First-principles data

* LaIrGa₅ [No. 123]: DFT (r2SCAN) (remark: without LO-TO splitting) highest zone-center phonon frequency 223 cm-1
* Ta4W2Ru3 [P-3m1]: PET-MAD-S 1.6 (machine-learned potential) (remark: without LO-TO splitting) highest zone-center phonon frequency 191 cm-1
* Ni2AuAg [Fm-3m]: DFT (r2SCAN) (remark: without LO-TO splitting) highest zone-center phonon frequency 211 cm-1
* AuCu₃O₂ [No. 3]: DFT-PBEsol (remark: without LO-TO splitting) highest zone-center phonon frequency 661 cm-1
* Ca₂BiSb₂ [No. 71]: MACE-MPA-0 (machine-learned potential) (remark: without LO-TO splitting) highest zone-center phonon frequency 154 cm-1
* Li₅Pt [No. 123]: PET-OMAD-S (machine-learned potential) (remark: without LO-TO splitting) highest zone-center phonon frequency 452 cm-1
* InGa₄P₂As₃ [No. 160], under biaxial strain of +2.4% in the (0001) plane: DFT-PBEsol (remark: without LO-TO splitting) highest zone-center phonon frequency 358 cm-1
* In₃Al₂P₃As₂ [No. 44], cell parameters taken from In₃Ga₂P₃As₂: DFT-PBEsol (remark: without LO-TO splitting) highest zone-center phonon frequency 407 cm-1
* Au2Pt [Immm]: HISS (remark: without LO-TO splitting) highest zone-center phonon frequency 139 cm-1
* InAsO₄ [No. 63]: hybrid DFT (HSE06) (remark: without LO-TO splitting) highest zone-center phonon frequency 926 cm-1
* Hg₂ZnSTe₂ [No. 8]: PET-MAD-S 1.6 (machine-learned potential) (remark: without LO-TO splitting) highest zone-center phonon frequency 289 cm-1
* PtCu₄ [No. 87]: PET-OMAD-S (machine-learned potential) (remark: without LO-TO splitting) highest zone-center phonon frequency 223 cm-1
* Ca6S5Te [C2/m]: hybrid DFT (HSE06) (remark: without LO-TO splitting) highest zone-center phonon frequency 276 cm-1
* NbRuIrCo [Pmmm], -0.8% biaxial strain in the (001) plane: DFT-PBEsol (remark: without LO-TO splitting) highest zone-center phonon frequency 218 cm-1
* SrTiP2O8 [C2/m]: DFT (r2SCAN) (remark: without LO-TO splitting) highest zone-center phonon frequency 1197 cm-1
* PNO [No. 9], under biaxial strain of -1.5% in the (001) plane: DFT-PBEsol (remark: without LO-TO splitting) highest zone-center phonon frequency 1273 cm-1
* In5SnSb3Te [P1]: GAM (remark: without LO-TO splitting) highest zone-center phonon frequency 164 cm-1
* Sc₂AgIn [No. 123], external pressure of 1 GPa: DFT (r2SCAN) (remark: doubtful; without LO-TO splitting) highest zone-center phonon frequency 218 cm-1
* Ag2UO4 [I4/mmm]: r2SCAN+D3(BJ) (remark: without LO-TO splitting) highest zone-center phonon frequency 725 cm-1
* MgTlAsCl₆ [No. 149]: PET-OMat-S (machine-learned potential) (remark: without LO-TO splitting) highest zone-center phonon frequency 292 cm-1
* Te₄Sb₃AsSe₂ [No. 8]: r2SCAN+D3(BJ) (remark: without LO-TO splitting) highest zone-center phonon frequency 195 cm-1
* Y₃ZnAl₃Si₂ [No. 189]: PET-OMat-S (machine-learned potential) (remark: without LO-TO splitting) highest zone-center phonon frequency 282 cm-1
* KAg2PSe4 [I-42m]: SevenNet-l3i5 (machine-learned potential) (remark: without LO-TO splitting) highest zone-center phonon frequency 372 cm-1
* Ta2CrFe [Fm-3m], +3% biaxial strain in the (001) plane: DFT-PBEsol (remark: without LO-TO splitting) highest zone-center phonon frequency 293 cm-1
* SrInO6I [P312]: DFT-PBEsol (remark: without LO-TO splitting) highest zone-center phonon frequency 678 cm-1
* antiperovskite Ca₃AuN, +1.2% strain applied along the [001] axis: optB88-vdW (remark: without LO-TO splitting) highest zone-center phonon frequency 345 cm-1
* ordered Sr₁.₇₅Ca₀.₂₅N [No. 160]: HISS (remark: without LO-TO splitting) highest zone-center phonon frequency 444 cm-1
* HfSi₂GeSe₈ [No. 35]: MACE-MPA-0 (machine-learned potential) (remark: without LO-TO splitting) highest zone-center phonon frequency 261 cm-1
* HfPt₃S₈ [No. 164], under biaxial strain of -3% in the (0001) plane: MACE-MPA-0+D3(BJ) (machine-learned potential) (remark: without LO-TO splitting) highest zone-center phonon frequency 348 cm-1
* CaZn3Se4 [P-43m]: DFT-PBEsol (remark: without LO-TO splitting) highest zone-center phonon frequency 252 cm-1
* Cd3SnSeTe3 [R3m]: DFT-PBEsol (remark: without LO-TO splitting) highest zone-center phonon frequency 158 cm-1
* ScNbGa [P4/nmm]: MACE-MPA-0 (machine-learned potential) (remark: without LO-TO splitting) highest zone-center phonon frequency 212 cm-1